| crystal | theory | remark | acceptor ionization energy [eV] |
|---|---|---|---|
| Ga2O3, doped with 10^18.5 cm⁻³ Mg, grown at 475 °C with anion share 1 | VASP (PBEsol with hybrid band edges) | - | 1.14 |
| ZnO, doped with 10^17.8 cm⁻³ Li, grown at 800 °C with anion share 1 and 10^−1 bar of hydrogen, annealed at 750 °C | HSE with 33% exact exchange | hydrogen from H2 or its compound with the anion, whichever gives it the lower chemical potential | 0.499 |
| potassium-doped Cu2O with a dopant concentration of 10^15.1 cm⁻³, grown at 700 °C and anion share 1 | VASP (PBEsol) | - | 0.145 |
| GaN doped with magnesium (10^15 cm⁻³) and indium (10^19 cm⁻³) and annealed at 1050 °C following growth at 1050 °C in 10^0 bar of hydrogen with anion share 1 | VASP (PBEsol with hybrid band edges) | hydrogen from H2 or its compound with the anion, whichever gives it the lower chemical potential | 0.529 |
| CuInSe2 with 30% CuGaSe2, doped with 10^19 cm⁻³ Li, grown at 580 °C with anion share 1 and copper share 0.75 | Our DFT code (r2SCAN) | - | 0.0393 |
| magnesium-doped AlN with a dopant concentration of 10^19 cm⁻³, grown at 700 °C and anion share 1 | VASP (PBEsol) | - | 0.253 |
| beryllium-doped GaAs with a dopant concentration of 10^20.5 cm⁻³, grown at 900 °C and anion share 0.7 | HSE (33% exact exchange) with charged-cell correction | - | 0.0205 |
| 1400 °C-grown cubic GaN (anion share 1) Mg-doped to 10^18.74 cm⁻³ | VASP (PBEsol with hybrid band edges) | - | 0.127 |
| germanium-doped GaSb with a dopant concentration of 10^19.65 cm⁻³, grown at 650 °C and anion share 0 | HSE (33% exact exchange) with Kumagai-Oba correction | - | 0.0108 |
| 400 °C-annealed ZnTe with a CdTe content of 10% and phosphorus doping of 10^17.9 cm⁻³ (growth conditions: 950 °C, anion share 0.48, 10^−1 bar hydrogen) | HSE (33% exchange) with PBEsol spin-orbit shift | - | 0.0452 |
| crystal of CuScO2 grown at anion share 0, copper share 1 and a temperature of 1100 °C, with magnesium doping of 10^20.7 per cm³ | VASP (PBEsol with hybrid band edges) | - | 0.256 |
| 900 °C-grown Ge with 10^20.37/cm³ Ga doping | HSE (25% exact exchange in Si, 33% in Ge) | - | 0.00983 |
| gallium-doped GeO2 with a dopant concentration of 10^18.3 cm⁻³, grown at 700 °C with anion share 0.9 and a hydrogen partial pressure of 10^−0.5 bar | VASP (PBEsol with hybrid band edges) | hydrogen from H2 or its compound with the anion, whichever gives it the lower chemical potential | 0.178 |
| arsenic-doped ZnTe with a dopant concentration of 10^19.35 cm⁻³, grown at 1000 °C and anion share 0.35 | HSE (33% exchange) with PBEsol spin-orbit shift | - | 0.0481 |
| Ga-doped (10^19.8 cm⁻³) GeSi with x_Si = 50% and a growth temperature of 600 °C | HSE (25% exact exchange in Si, 33% in Ge) | - | 0.0306 |
| crystal of CuGaSe2 grown at anion share 1, copper share 1 and a temperature of 375 °C, with zinc doping of 10^20.2 per cm³ | Our DFT code (r2SCAN) | - | 0.0408 |
| CuI, doped with 10^15.5 cm⁻³ Li, grown at 210 °C with anion share 0.8 and 10^0 bar of hydrogen | HSE (33% exact exchange) with PBEsol spin-orbit and vibrational edge shifts | hydrogen from H2 or its compound with the anion, whichever gives it the lower chemical potential | 0.150 |